Computed values

r2SCAN meta-GGA gives Ti5H6 (Immm) a magnetic moment of 0.0 μB per atom.
r2SCAN meta-GGA predicts that YZrP (I4/mmm) has a magnetic moment of 0.1 μB per atom.
r2SCAN+U+rVV10 gives rhombohedral Br8CeCo2Cs (R-3) a magnetic moment of 0.6 μB per atom.
r2SCAN meta-GGA gives cubic Pt7Rh (Fm-3m) a magnetic moment of 0.4 μB per atom.
r2SCAN meta-GGA predicts that orthorhombic AsMn5 (Cmmm) has a magnetic moment of 0.5 μB per atom.
r2SCAN+U+rVV10 predicts that triclinic (NH4)2Co[B6O7(OH)6]2·4H2O (P-1) has a magnetic moment of 0.0 μB per atom.
r2SCAN+rVV10 predicts that KAg2ReBr8 (P-1) has a magnetic moment of 0.0 μB per atom.
r2SCAN meta-GGA gives V2IrPd5 (Amm2) a magnetic moment of 0.0 μB per atom.